aqueous [AsO2(HPO4)(OH)]²⁻ ion, tetrahedral, singlet, ligand bound by 1 phosphoryl O, protonated at phosphoryl O; ligand, in any protonation state: phosphate; ωB97M-V/SMD//B3LYP-D4 with no outer waters; orbital energy of the HOMO -10.158 eV; E_LUMO (possibly a diffuse state) 0.790 eV; continuum-model energy of solvation -803.2 kJ mol⁻¹; μ (center-of-mass origin) 4.12 D